DFT results

[DFT-LDA] HfCrSr2O6 (Fm-3m): density of states within about 0.2 eV of the Fermi level = 0.385 states/eV per atom, spin polarisation near the Fermi level = 100 %, largest spin moment on one atom = 1.831 μB
[DFT-LDA] Al2TeI2, two-dimensional crystal: density of states within about 0.2 eV of the Fermi level = 0.351 states/eV per atom
[DFT-LDA] TiScO3 (Pm-3m), at 4 GPa: density of states within about 0.2 eV of the Fermi level = 0.468 states/eV per atom
[WC] TaC (P-6m2), on the lattice of MoC: density of states within about 0.2 eV of the Fermi level = 0.692 states/eV per atom, mean Fermi velocity = 4.275 10⁵ m/s
[DFT (PBEsol)] Zr2Hf3N5 (R-3m), -0.75% biaxial strain in the (0001) plane: density of states within about 0.2 eV of the Fermi level = 0.310 states/eV per atom, energy relative to the unstrained cell = 2.120 meV/atom, mean in-plane stress, positive in tension = -3.720 GPa
[revPBE] Ti3AlB (Pm-3m), -1.2% uniaxial strain along [110]: density of states within about 0.2 eV of the Fermi level = 0.608 states/eV per atom
[DFT-LDA] NiZrSi2 (Pmn21), -0.8% biaxial strain in the (001) plane: density of states within about 0.2 eV of the Fermi level = 0.286 states/eV per atom, energy relative to the unstrained cell = 1.777 meV/atom, mean in-plane stress, positive in tension = -2.546 GPa
[DFT (PBEsol)] CdGeN2 (P3m1), at 3 GPa: density of states within about 0.2 eV of the Fermi level = 0.116 states/eV per atom
[PBE+D3(BJ)] InSbS3 (C2/m), on the lattice of BiSbS3 (remark: doubtful): density of states within about 0.2 eV of the Fermi level = 0.070 states/eV per atom
[AM05] PdH (Fm-3m), +1.6% biaxial strain in the (001) plane, other dimensions held: density of states within about 0.2 eV of the Fermi level = 0.249 states/eV per atom, mean Fermi velocity = 7.402 10⁵ m/s
[DFT-LDA] HfZr (P-6m2), -4.5% biaxial strain in the (0001) plane: density of states within about 0.2 eV of the Fermi level = 1.072 states/eV per atom, mean Fermi velocity = 3.093 10⁵ m/s
[DFT (PBE)] Ni2Pt2MoTi (C2/m), -1% biaxial strain in the (001) plane: density of states within about 0.2 eV of the Fermi level = 0.795 states/eV per atom, energy relative to the unstrained cell = 2.803 meV/atom, mean in-plane stress, positive in tension = -2.979 GPa
[DFT (PBEsol)] PbSiBi2 (R3m): density of states within about 0.2 eV of the Fermi level = 0.418 states/eV per atom, mean Fermi velocity = 5.919 10⁵ m/s
[PBE+D3(BJ)] TaBiS2Se2 (P3m1), at 4.5 GPa: density of states within about 0.2 eV of the Fermi level = 0.669 states/eV per atom
[PBE+D3(BJ)] Pt3Se4Te2 (P-3m1) (remark: doubtful: the k-mesh, or the interpolation on it, may be too coarse): density of states within about 0.2 eV of the Fermi level = 0.308 states/eV per atom
[r2SCAN meta-GGA] full-Heusler Co2MnSi, on the lattice of MnCo2Ge: density of states within about 0.2 eV of the Fermi level = 0.316 states/eV per atom, mean Fermi velocity = 5.279 10⁵ m/s, spin polarisation near the Fermi level = 90.67 %, largest spin moment on one atom = 3.171 μB; vs expt.: unstrained Co2MnSi (L21, Fm-3m): ordered moment 3.6 μB (for Mn)
[DFT-LDA] NiCoV6 (Pm-3): density of states within about 0.2 eV of the Fermi level = 1.048 states/eV per atom
[PW91] PdCoFe6 (Amm2), +2.25% shear strain between [100] and [010]: density of states within about 0.2 eV of the Fermi level = 0.782 states/eV per atom, spin polarisation near the Fermi level = -49.74 %, largest spin moment on one atom = 2.717 μB
[DFT-LDA] AlHgSc6C2 (P4/mmm), -1.5% biaxial strain in the (001) plane: density of states within about 0.2 eV of the Fermi level = 0.707 states/eV per atom
[DFT (PBEsol)] W3Ge2Si4 (C2/m), +4.5% shear strain between [001] and [010]: density of states within about 0.2 eV of the Fermi level = 0.151 states/eV per atom, energy relative to the unstrained cell = 15.84 meV/atom, shear stress = 7.992 GPa
[SCAN] Sr2Ru2N3F3 (Fmm2): density of states within about 0.2 eV of the Fermi level = 0.170 states/eV per atom
[vdW-DF-C09] Ru7Co (Pmmm): density of states within about 0.2 eV of the Fermi level = 1.219 states/eV per atom, spin polarisation near the Fermi level = -2.68 %, largest spin moment on one atom = 0.684 μB
[DFT (PBEsol)] BiCuS3 (R3c), at 6 GPa (remark: doubtful): density of states within about 0.2 eV of the Fermi level = 0.485 states/eV per atom
[revPBE+D3(BJ)] ε-SnAg3, +2.25% uniaxial strain along [100]: density of states within about 0.2 eV of the Fermi level = 0.279 states/eV per atom
[PW91] fcc Ti: density of states within about 0.2 eV of the Fermi level = 1.725 states/eV per atom, mean Fermi velocity = 3.403 10⁵ m/s
[DFT (PBEsol)] SiSn (Fm-3m): density of states within about 0.2 eV of the Fermi level = 0.542 states/eV per atom, mean Fermi velocity = 12.83 10⁵ m/s
[DFT (PBEsol)] RuPt5Ge2Si (Pm): density of states within about 0.2 eV of the Fermi level = 0.542 states/eV per atom
[GFN1-xTB (tight binding)] TiMoS3 (P21/m) (remark: doubtful: it relaxed to a cell whose proportions differ from the given one's by over 8%): density of states within about 0.2 eV of the Fermi level = 2.180 states/eV per atom
[DFT (PBE)] Pb2TiBeSr (P4/nmm), -0.75% biaxial strain in the (001) plane (remark: doubtful): density of states within about 0.2 eV of the Fermi level = 0.632 states/eV per atom, largest spin moment on one atom = 1.040 μB, mean in-plane stress, positive in tension = -0.843 GPa
[rSCAN] ZrSi (Cmmm): density of states within about 0.2 eV of the Fermi level = 0.396 states/eV per atom
[DFT-LDA] NiPdSi2 (P21/m), +1.5% biaxial strain in the (001) plane: density of states within about 0.2 eV of the Fermi level = 0.294 states/eV per atom
[r2SCAN meta-GGA] HfMo2CN2 (P3m1): density of states within about 0.2 eV of the Fermi level = 0.485 states/eV per atom